trigonal strontium lead telluride Sr5PbTe6 in P-31m by vdW-DF3-opt1 (remark: doubtful: it includes the strain energy of another functional's geometry) → alloy formation enthalpy from the P63/mmc parent compounds SrTe and PbTe 3.871 meV atom⁻¹